Computed values

Li5PS (space group P4/mmm) by RPA@r²SCAN → ΔHf -1.1 eV atom⁻¹
CdHgZn2S4 (space group Pm) by GGA-PBEsol → lowest optical phonon frequency at Γ (imaginary shown as negative) 32.54 cm⁻¹
Pd3Te8 (space group R-3), [0001] axis strained uniaxially by +0.8% by r²SCAN → mean density of states in a window of roughly ±0.4 eV centred on EF 0.512 states/eV per atom, strain energy 0.421 meV atom⁻¹, tension-positive uniaxial stress 0.652 GPa
C7H5IO2 (space group P2_1), pressurized to 4.5 GPa by rVV10 (remark: without LO-TO splitting) → highest Γ-point phonon frequency 3171 cm⁻¹
InAuCa (space group Pnma), pressurized to 2 GPa by GGA-PBEsol → mean density of states in a window of roughly ±0.4 eV centred on EF 0.441 states/eV per atom
Pb3Sr4O10 (space group I4/mmm), with the lattice vectors of Sr4Sn3O10 by HSE → theoretical Eg^dir 2.666 eV
MnGe (space group P2_13), +1% (111) biaxial strain by r²SCAN (remark: doubtful) → atomic volume 14 A^3/atom
ZrIr6Al (space group P4/mmm), +1% uniaxial strain along [001] by PET-MAD-S 1.6 (machine-learned potential) → strain energy 1.022 meV atom⁻¹, tension-positive uniaxial stress 2.272 GPa
BiSbO4 (space group Cmmm) by GGA-PBEsol → ΔHf -1.4 eV atom⁻¹
Ni5Co2Fe (space group Cmmm) by BEEF-vdW → theoretical energy band gap 0.0 eV
SrCaSnPbTe4 (space group P2/m), +3% uniaxial strain along [010] by r²SCAN → electron effective mass m* 0.23 m₀
In2Ga5P6Sb (space group R3m), +1.5% biaxial strain in the (0001) plane by HSE → atomic volume 24 A^3/atom